At the DFT (PBEsol) level, monoclinic Li5IrO4 [C2/m, #12] shows a total magnetic moment per atom of 0.20 μ_B/atom.
At the optPBE-vdW level, Cr6CoRh [P-4m2] (remark: doubtful) shows a total magnetic moment per atom of 0.15 μ_B/atom.
According to DFT-LDA, 1T-VTe2 ([0001] axis strained uniaxially by -0.5%) has a total magnetic moment per atom of 0.16 μ_B/atom.
According to DFT-LDA, tetragonal CoCuAs [P4/nmm, #129] has a total magnetic moment per atom of 0.07 μ_B/atom.
According to DFT (PBEsol), rhombohedral MoTe2F [R-3m, #166] (lattice parameters set to CrTe2F values) has a total magnetic moment per atom of 0.23 μ_B/atom.
At the WC level, monoclinic MnF3 [C2/c, #15] (spin spiral with a rotation angle of 90°) shows a total magnetic moment per atom of 0.00 μ_B/atom.
At the r2SCAN meta-GGA level, rhombohedral Ca2Co3Zn [R-3m, #166] shows a total magnetic moment per atom of 0.58 μ_B/atom.
At the DFT (PBEsol) level, SmAsO4 [I41/a] shows a total magnetic moment per atom of 0.83 μ_B/atom.